First-principles data

Calculations on an N vacancy (charge +3; 3.4 Å into the GaN from the interface; nearest its centre are Ga at 2.4 Å, Ga at 2.4 Å and Ga at 2.4 Å) in a stack of SiO₂ on (11̄00) GaN with PBEsol on HSE06 geometries (remark: atoms' shifts narrowly missed their lab check; one small model of the interface) yield a defect-induced N 1s BE shift without final-state effects (one atom 3.3 Å from the defect center, lower signed value of the 2 site types there) of 1.30 eV, a defect-induced initial-state N 1s binding-energy shift averaged over 2 atoms 3.3 Å from the defect center (higher-valued of 2 site types at that distance) of 1.44 eV and a defect-induced N 1s BE shift in the initial-state approximation (one atom, 3.4 Å from the defect center) of 1.40 eV.

Calculations on an N dangling bond (backed by three Ga) (charge 0; spin moment 1 μB; 1.0 Å into the Al0.25Ga0.75N from the interface at the N face (000-1) of Al0.25Ga0.75N; nearest its centre are N at 0.0 Å, Ga at 1.9 Å and Ga at 1.9 Å) in a stack of Si₃N₄/Al₀.₂₅Ga₀.₇₅N stack with interfaces on the polar Al₀.₂₅Ga₀.₇₅N faces with PBEsol on HSE06 geometries (remark: atoms' shifts narrowly missed their lab check; one small model of the interface) yield a defect-induced initial-state N 1s binding-energy shift for one atom 3.1 Å from the defect center (higher-valued of 2 site types at that distance) of 0.25 eV, a defect-induced ΔEB(N 1s) (initial state, averaged over 3 atoms 3.2 Å from the defect center, lower of 2 distinct values there) of -0.06 eV, a defect-induced initial-state N 1s binding-energy shift for one atom 3.2 Å from the defect center (higher-valued of 2 site types at that distance) of 0.06 eV and a mean initial-state N 1s core-level shift (CLS) in binding energy due to the defect for 2 atoms at 3.3 Å from its centre of -0.06 eV.